monoclinic InS (C2/m), at 300 K by r²SCAN+rVV10 -> lattice thermal conductivity along the a axis within a single 100 nm grain 5.1 W m-1 K-1, b-axis lattice thermal conductivity of a single 100 nm grain 4.2 W m-1 K-1, c-axis κph within one 100 nm crystallite 1.6 W m-1 K-1
rhombohedral MnZnO3 (R-3), at 300 K by r²SCAN+U -> lattice thermal conductivity 11 W m-1 K-1, isotopically pure κph 11 W m-1 K-1, lattice thermal conductivity κL for 100 nm grains 6.4 W m-1 K-1, phonon thermal diffusivity 3.5 mm²/s, heat capacity at constant volume (Cv) 3.13 MJ/(m³ K), heat-capacity-weighted anharmonic phonon linewidth as a percentage of frequency 1.4
terlinguaite (Hg2OCl), electron carriers by r²SCAN + spin-orbit coupling -> 600 K Seebeck coefficient when doped to 1e+18 carriers per cubic centimeter -687 uV/K, 600 K Seebeck coefficient when doped to 1e+19 carriers per cubic centimeter -489 uV/K, 600 K Seebeck coefficient when doped to 1e+20 carriers per cubic centimeter -292 uV/K, 600 K Seebeck coefficient when doped to 1e+21 carriers per cubic centimeter -104 uV/K
orthorhombic HfAs2 (Pnma), electron carriers by r²SCAN + spin-orbit coupling (remark: The undoped crystal's own electrons and holes change the coefficient by 10 μV/K or more up to 10²¹ per cm³ at 300 K, up to 10²¹ at 600 K and up to 10²¹ at 900 K, and the second set's often at heavier doping and lower temperature too. Those values hang on the overlap, and on giving electrons and holes the same relaxation time. r2SCAN can close a real gap) -> 300 K Seebeck coefficient when doped to 1e+18 carriers per cubic centimeter -13 uV/K, 300 K Seebeck coefficient when doped to 1e+19 carriers per cubic centimeter -13 uV/K, 300 K Seebeck coefficient when doped to 1e+20 carriers per cubic centimeter -16 uV/K, 300 K Seebeck coefficient when doped to 1e+21 carriers per cubic centimeter -21 uV/K
trigonal TiZr2Ba3O9 (P-3m1) by DFT (r2SCAN) -> 1D u_rms(Ba) at 298 K 0.078 angstrom, 1D u_rms(Zr) at 298 K 0.056 angstrom, 1D u_rms(Ti) at 298 K 0.065 angstrom, 1D u_rms(O) at 298 K 0.086 angstrom
Heusler InAu2Y by DFT (r2SCAN) -> room-temperature resistivity 21.0 μΩ cm
tetragonal Ru2MgSc3 (P4/mmm) by DFT (r2SCAN) -> vibrational Helmholtz free energy at 50 K 34 meV per atom, vibrational Helmholtz free energy at 100 K 31 meV per atom, vibrational Helmholtz free energy at 200 K 15 meV per atom, vibrational Helmholtz free energy at 298 K -11 meV per atom, vibrational Helmholtz free energy at 600 K -135 meV per atom, vibrational Helmholtz free energy at 1000 K -358 meV per atom
L12 FePt3 (Pm-3m) by DFT (PBEsol) -> ρa(300 K) 19 μΩ cm, electrical resistivity along the c axis at 300 K 28 μΩ cm
tetragonal La3Ge6N11 (P4bm) by DFT (r2SCAN) -> ε∞ 5.58, lattice contribution to the static dielectric constant 12.3, index of refraction (n) 2.36, refractive index anisotropy (Δn) 0.051, below-gap reflectance 0.164, electronic polarizability 40.9 Å³ per formula unit
orthorhombic CoBi3O7 (Ama2) by r²SCAN+U -> rms displacement u_rms of Bi along [100] at T = 298 K 0.074 angstrom, Bi rms displacement from equilibrium along b, ⟨u_b²⟩^(1/2), at 298 K 0.078 angstrom, root mean square atomic displacement (Bi, ∥ c, 298 K) 0.073 angstrom, rms displacement u_rms of Co along [100] at T = 298 K 0.065 angstrom, Co rms displacement from equilibrium along b, ⟨u_b²⟩^(1/2), at 298 K 0.061 angstrom, root mean square atomic displacement (Co, ∥ c, 298 K) 0.065 angstrom
monoclinic Fe2BaF8 (C2) by r²SCAN+U and HSE06 (remark: signs depend on the cell's orientation) -> e14 coefficient -0.32 C/m2, e16 coefficient -0.04 C/m2, e21 coefficient 0.06 C/m2, e22 coefficient 0.22 C/m2, e23 coefficient -0.03 C/m2, e25 coefficient -0.01 C/m2
monoclinic CdCu2SiTeSe3 (Cm) by r²SCAN + spin-orbit coupling (remark: The undoped crystal's own electrons and holes change the coefficient by 10 μV/K or more up to 10¹⁸ per cm³ at 600 K and up to 10¹⁹ at 900 K, and the second set's often at heavier doping and lower temperature too. Those values, of which some even have their sign reversed, hang on the gap, and on giving electrons and holes the same relaxation time. r2SCAN usually makes a gap too narrow. HSE06 gives these bands a gap of 1.28 eV) -> largest principal value of the undoped σ/τ tensor at 600 K 0.0089 ×10¹⁸ per Ω m s, largest principal value of the undoped σ/τ tensor at 900 K 0.15 ×10¹⁸ per Ω m s, σ/τ (no doping, second principal direction, T = 600 K) 0.0083 ×10¹⁸ per Ω m s, σ/τ (no doping, second principal direction, T = 900 K) 0.13 ×10¹⁸ per Ω m s, σ3/τ (undoped, 600 K) 0.0073 ×10¹⁸ per Ω m s, σ3/τ (undoped, 900 K) 0.11 ×10¹⁸ per Ω m s